First-principles data

crystal & space group & case & functional & remark & result \\
\hline
Ti3SiC2 & P63/mmc & Li on Si's site & RPBE on r2SCAN geometries & not checked against measurements & Li impurity formation energy, referenced to bulk Li and bulk Si 1.32 eV \\
IrSi & Pnma, no. 62 & Pd$_\text{i}$ defect & RPBE on r2SCAN geometries & not checked against measurements; it pushes an atom of Ir off its site & Pd defect formation energy (reference: elemental bulk Pd) 1.60 eV \\
Mo$_{3}$Al & Pm$\bar{3}$n, no. 223 & W$_\text{Mo}$ defect, chemical potentials bounded by the elemental phases or spontaneous vacancy formation, competing compounds not considered & DFT-r2SCAN & not checked against measurements & solution energy of W under Mo-rich conditions, relative to bulk W 0.23 eV; solution energy of W under Al-rich conditions, relative to bulk W -0.11 eV \\
Ni atom dissolved interstitially in amorphous GeS$_{2}$ & - & in charge state -1, E$_{F}$ = (E$_{VBM}$ + E$_{CBM}$)/2, averaged over the most favourable site per cell & PBEsol on r2SCAN geometries & not checked against measurements; a learned potential made the glass; the guest binds to a flaw of the glass in some cells; the glass settled further in some cells & formation energy in the Ni-rich limit (bulk Ni reference) 0.22 eV; solution energy relative to a free nickel atom -5.24 eV \\
TaN & P$\bar{6}$m2, no. 187 & Mn$_\text{i}$ defect & DFT-r2SCAN & not checked against measurements & Mn defect formation energy (reference: elemental bulk Mn) 8.13 eV \\
CoSi2 & Fm-3m & Sb on Co's site & optB86b-vdW on r2SCAN geometries & not checked against measurements & Sb impurity formation energy, referenced to bulk Sb and bulk Co 4.02 eV \\
Nb$_{2}$O$_{5}$ in the amorphous state & - & one H2O molecule, lowest-energy solute site in one amorphous cell, centred 2.4 Å from the nearest atom of the solute-free host, minimum solute–host separation r(H–O) = 1.64 Å & PBE0-D3(BJ) on r2SCAN+rVV10 geometries & not checked against measurements; a learned potential made the glass; for the intact gas, which may also react with the glass & solution energy (relative to the free gas, negative if bound) -1.44 eV \\
RuTi & Pm-3m & Ca on Ti's site & DFT-r2SCAN & not checked against measurements; may not be converged with the cell's size & Ca impurity formation energy, referenced to bulk Ca and bulk Ti 3.00 eV \\
MgSiO$_{3}$ in the amorphous state & - & one H2O molecule, lowest-energy solute site in one amorphous cell, centred 2.45 Å from the nearest atom of the solute-free host, minimum solute–host separation r(H–O) = 1.81 Å & r2SCAN+rVV10 & not checked against measurements; a learned potential made the glass; bonds of the glass change; for the intact gas, which may also react with the glass & solution energy (relative to the free gas, negative if bound) -1.57 eV; zero-point energy correction to the solution energy 0.14 eV \\
ScAl & Pm$\bar{3}$m, no. 221 & Be$_\text{Sc}$ defect, chemical potentials bounded by the elemental phases or spontaneous vacancy formation, competing compounds not considered & DFT-r2SCAN & not checked against measurements; may not be converged with the cell's size & solution energy of Be under Sc-rich conditions, relative to bulk Be 1.70 eV; solution energy of Be under Al-rich conditions, relative to bulk Be 0.71 eV \\
Ti2AlN & P63/mmc & K on Ti's site & RPBE on r2SCAN geometries & not checked against measurements & K impurity formation energy, referenced to bulk K and bulk Ti 5.89 eV \\
interstitial Sc in organosilicate glass (SiCOH) with a CH3/Si ratio of 2/3 & - & in charge state +2, E$_{F}$ = (E$_{VBM}$ + E$_{CBM}$)/2, averaged over the most favourable site per cell & DFT-r2SCAN & not checked against measurements; the glass is a bond-switching model & formation energy in the Sc-rich limit (bulk Sc reference) 0.86 eV; solution energy relative to a free scandium atom -3.15 eV \\
Ti$_{2}$AlC & P6$_{3}$/mmc, no. 194 & Cr$_\text{i}$ defect & DFT-r2SCAN & not checked against measurements & Cr defect formation energy (reference: elemental bulk Cr) 2.00 eV \\
PtAl$_{2}$ & Fm$\bar{3}$m, no. 225 & Ti$_\text{Pt}$ defect & DFT-r2SCAN & not checked against measurements & Ti impurity formation energy, referenced to bulk Ti and bulk Pt 4.60 eV \\
Ti interstitial in hydrogenated amorphous silicon carbonitride (a-SiCN:H, 21 at.% H) & - & in charge state +4, E$_{F}$ = (E$_{VBM}$ + E$_{CBM}$)/2, averaged over the most favourable site per cell & HSE06 on r2SCAN geometries & not checked against measurements; the glass is a bond-switching model; the guest binds to a flaw of the glass in some cells; the glass settled further in some cells & solution energy relative to a free titanium atom -1.16 eV \\
RuAl & Pm$\bar{3}$m, no. 221 & Sc$_\text{Al}$ defect & PBEsol on r2SCAN geometries & not checked against measurements & Sc impurity formation energy, referenced to bulk Sc and bulk Al 0.32 eV \\
an extra Ni atom in porous organosilicate glass (SiCOH) with two methyl groups to three Si & - & charge +1, Fermi level at mid-gap, mean over cells' lowest sites & DFT-r2SCAN & not checked against measurements; the glass is a bond-switching model & formation energy in the Ni-rich limit (bulk Ni reference) 2.72 eV; solution energy relative to a free nickel atom -1.88 eV \\
Ta$_{2}$N & P$\bar{3}$1m, no. 162 & Sb$_\text{Ta}$ defect & optB86b-vdW on r2SCAN geometries & not checked against measurements & Sb impurity formation energy, referenced to bulk Sb and bulk Ta 4.34 eV \\
Hf$_{2}$Si$_{2}$O$_{5}$N$_{2}$ in the amorphous state & - & one triplet O2 molecule, energetically preferred site in one glass model, centered 2.63 Å from the nearest atom of the unperturbed network, closest approach O–O at 2.66 Å & r2SCAN+rVV10 & not checked against measurements; a learned potential made the glass; the search can miss sites where the gas takes an electron or reacts & solution energy (relative to the free gas, negative if bound) -0.09 eV; zero-point energy correction to the solution energy 0.04 eV \\
Y$_{2}$O$_{3}$ in the amorphous state & - & one H2 molecule, lowest-energy solute site in one amorphous cell, centred 2.44 Å from the nearest atom of the solute-free host, minimum solute–host separation r(H–O) = 2.27 Å & r2SCAN on r2SCAN+rVV10 geometries & not checked against measurements; a learned potential made the glass; for the intact gas, which may also react with the glass & solution energy (relative to the free gas, negative if bound) 0.12 eV \\
NiSi$_{2}$ & Fm$\bar{3}$m, no. 225 & N$_\text{i}$ defect, lowest-energy site, N coordinated by 2 Si and 1 Ni, N from NH$_{3}$ with H$_{2}$ as by-product & DFT-r2SCAN & not checked against measurements & dissolution energy neglecting zero-point vibrations 2.53 eV; dissolution energy including zero-point vibrational energy 2.12 eV \\
RuSi & Pm-3m & Mn on Ru's site & optB86b-vdW on r2SCAN geometries & not checked against measurements & Mn impurity formation energy, referenced to bulk Mn and bulk Ru 0.35 eV \\
Rh atom dissolved interstitially in amorphous Ge$_{2}$As$_{3}$Se$_{5}$ & - & in charge state +3, E$_{F}$ = (E$_{VBM}$ + E$_{CBM}$)/2, averaged over the most favourable site per cell & DD-PBE0 on r2SCAN geometries & not checked against measurements; a learned potential made the glass; the guest binds to a flaw of the glass in some cells; the glass settled further in some cells & solution energy relative to a free rhodium atom -3.74 eV \\
an extra Ta atom in amorphous Si3N4 & - & charge +3, Fermi level at mid-gap, mean over cells' lowest sites & HSE06 on r2SCAN geometries & not checked against measurements; a learned potential made the glass; the guest binds to a flaw of the glass in some cells & solution energy relative to a free tantalum atom -4.86 eV \\
Ta$_{2}$C & P$\bar{3}$m1, no. 164 & vanadium on the Ta site & RPBE on r2SCAN geometries & not checked against measurements & V impurity formation energy, referenced to bulk V and bulk Ta 0.49 eV \\
NbB$_{2}$ & P6/mmm, no. 191 & In$_\text{B}$ defect & PBEsol on r2SCAN geometries & not checked against measurements & In impurity formation energy, referenced to bulk In and bulk B 7.57 eV \\
amorphous SiBCN with 8% H (modelled as Si28B24N54C8H10) & - & one NO molecule, at one cell's lowest site, centred 2.88 Å from the nearest atom of the undisturbed glass, closest contact N to N 2.73 Å & PBE0-D3(BJ) on r2SCAN+rVV10 geometries & not checked against measurements; the glass is a bond-switching model; bonds of the glass change; the search can miss sites where the gas takes an electron or reacts; for the intact gas, which may also react with the glass; counted from a lower form of the glass & solution energy (relative to the free gas, negative if bound) -0.39 eV \\
TiAl$_{3}$ & I4/mmm, no. 139 & Os$_\text{Al}$ defect, most stable of the symmetry-inequivalent sites, chemical-potential limits from the pure elements or the onset of spontaneous vacancies, other compounds neglected & PBEsol on r2SCAN geometries & not checked against measurements & solution energy of Os under Ti-rich conditions, relative to bulk Os 0.05 eV; solution energy of Os under Al-rich conditions, relative to bulk Os 0.59 eV \\
an extra P atom in amorphous Ti47N33O20 & - & relaxed from the largest voids, mean over sites & PBEsol on r2SCAN geometries & not checked against measurements; a learned potential made the glass; the glass settled further at some sites & formation energy in the P-rich limit (bulk P reference) -0.24 eV \\
WSi$_{2}$ & I4/mmm, no. 139 & Bi$_\text{W}$ defect, chemical potentials bounded by the elemental phases or spontaneous vacancy formation, competing compounds not considered & PBEsol on r2SCAN geometries & not checked against measurements; may not be converged with the cell's size & solution energy of Bi under W-rich conditions, relative to bulk Bi 7.64 eV; solution energy of Bi under Si-rich conditions, relative to bulk Bi 6.30 eV \\
RhSi & Pnma & Ag on Rh's site & optB86b-vdW on r2SCAN geometries & not checked against measurements & Ag impurity formation energy, referenced to bulk Ag and bulk Rh 2.13 eV \\
interstitial Ag atom in normal-density a-SiO$_{2}$ generated by bond switching & - & in charge state +1, E$_{F}$ = (E$_{VBM}$ + E$_{CBM}$)/2, averaged over the most favourable site per cell & DFT-r2SCAN & not checked against measurements; the glass is a bond-switching model & formation energy in the Ag-rich limit (bulk Ag reference) 1.67 eV; solution energy relative to a free silver atom -1.21 eV \\